compound & space group & case & functional & result \\
\hline
Ti2Pt9In & P4/mmm & - & DFT (PBEsol) & density of states within about 0.4 eV of the Fermi energy 0.408 states/eV per atom \\
Ni$_{3}$N (nickel nitride) & No. 182 & substitutional sulfur impurity at the nitrogen site, 25% S & hybrid DFT (HSE06) & density of states within about 0.4 eV of the Fermi energy 0.310 states/eV per atom \\
SrMoF$_{6}$ & No. 148 & substitutional oxygen impurity at the fluorine site, 16.7% O & DFT (PBEsol) & density of states within about 0.4 eV of the Fermi energy 0.064 states/eV per atom; spin polarization ratio near the Fermi energy 66.64 %; total spin magnetic moment of the cell 1 μB; maximum site-projected spin moment 0.508 μB \\
IrSn & No. 164 & substitutional beryllium impurity at the iridium site, 1 in 18 & DFT (PBEsol) & density of states within about 0.4 eV of the Fermi energy 0.461 states/eV per atom \\
Ca$_{2}$Rh$_{4}$NiB$_{4}$ & No. 69 & substitutional copper impurity at the rhodium site (site 1 of 2), 1 in 12 & SOGGA & density of states within about 0.4 eV of the Fermi energy 0.227 states/eV per atom \\
Zr$_{2}$Ga & No. 194 & neutral gallium monovacancy, 36-atom cell & HSEsol & density of states within about 0.4 eV of the Fermi energy 0.765 states/eV per atom \\
Fe3Ge & Pm-3m & Re substituting for Fe, 8.33% Re & DFT (PBEsol) & density of states within about 0.4 eV of the Fermi energy 0.945 states/eV per atom; spin polarization ratio near the Fermi energy -40.17 %; total spin magnetic moment of the cell 24.19 μB; maximum site-projected spin moment 2.312 μB \\
Sc5Ir3 & P63/mcm & neutral H interstitial, 32-atom cell & DFT (r2SCAN) & density of states within about 0.4 eV of the Fermi energy 0.720 states/eV per atom \\
SnWMoSeS$_{5}$ & No. 8 & - & rev-vdW-DF2 & density of states within about 0.4 eV of the Fermi energy 0.267 states/eV per atom; enthalpy of mixing ΔH$_{mix}$ from the Cm end members SnWMoS$_{6}$ and SnWMoSe$_{6}$ -5.136 meV per atom \\
Ta3Ru & Pm-3n & Mn substituting for Ru, 1 in 8 & DFT (r2SCAN) & density of states within about 0.4 eV of the Fermi energy 0.622 states/eV per atom \\
ordered Ta$_{0.5}$Nb$_{0.5}$N & No. 156 & - & DFT-LDA & density of states within about 0.4 eV of the Fermi energy 0.209 states/eV per atom \\
ZrCuGa & P-6m2 & neutral Ga-on-Zr antisite (site 2 of 2), 36-atom cell & DFT (r2SCAN) & density of states within about 0.4 eV of the Fermi energy 0.431 states/eV per atom \\
ordered Sr$_{0.125}$Ca$_{0.875}$ & No. 225 & substitutional yttrium impurity at the strontium site, 1 in 4 & r2SCAN-L & density of states within about 0.4 eV of the Fermi energy 1.220 states/eV per atom \\
Au$_{2}$CuIn$_{2}$Sn & No. 115 & substitutional cadmium impurity at the indium site (4-fold site), 1 in 8 & DFT (PBEsol) & density of states within about 0.4 eV of the Fermi energy 0.369 states/eV per atom \\
IrCo14Ni & P4/mmm & - & GAM & density of states within about 0.4 eV of the Fermi energy 1.080 states/eV per atom; spin polarization ratio near the Fermi energy -73.38 %; maximum site-projected spin moment 1.817 μB \\
TaPd & P4/nmm & As substituting for Ta, 1 in 16 & DFT (PBEsol) & density of states within about 0.4 eV of the Fermi energy 0.528 states/eV per atom \\
In$_{5}$Ga$_{2}$Sn$_{4}$ & No. 12 & neutral gallium monovacancy, 33-atom cell & HISS & density of states within about 0.4 eV of the Fermi energy 0.403 states/eV per atom \\
kullerudite (nickel diselenide) & - & substitutional cobalt impurity at the nickel site, 1 in 8 & DFT (PBEsol) & density of states within about 0.4 eV of the Fermi energy 0.638 states/eV per atom \\
Ir$_{12}$CoNi$_{2}$ & No. 87 & - & DFT (PBEsol) & density of states within about 0.4 eV of the Fermi energy 1.143 states/eV per atom; spin polarization ratio near the Fermi energy -1.45 %; maximum site-projected spin moment 1.164 μB; enthalpy of mixing ΔH$_{mix}$ from the I4/m end members Ir$_{4}$Ni and Ir$_{4}$Co -0.092 meV per atom \\
Co6NiCu3 & P3m1 & Mn substituting for Cu (site 2 of 3), 8.33% Mn & DFT (PBEsol) & density of states within about 0.4 eV of the Fermi energy 0.957 states/eV per atom; spin polarization ratio near the Fermi energy -51.69 %; total spin magnetic moment of the cell 42.85 μB; maximum site-projected spin moment 3.001 μB \\
TiPt$_{2}$Al & No. 123 & neutral titanium monovacancy, under -1% of biaxial strain in the (001) plane, 48-atom cell & hybrid DFT (HSE06) & density of states within about 0.4 eV of the Fermi energy 0.385 states/eV per atom \\
Y3Sn7 & Cmmm & - & DFT-LDA & density of states within about 0.4 eV of the Fermi energy 0.410 states/eV per atom \\
NbWGe2Si2 & P4mm & neutral Si vacancy (next to 1 Ge, 1 Nb, 4 Si and 4 W), 24-atom cell & HISS & density of states within about 0.4 eV of the Fermi energy 0.283 states/eV per atom \\
BaHf3N4 & P63/mmc & Zr substituting for Hf (site 2 of 2), 1 in 18 & DFT (r2SCAN) & density of states within about 0.4 eV of the Fermi energy 0.256 states/eV per atom \\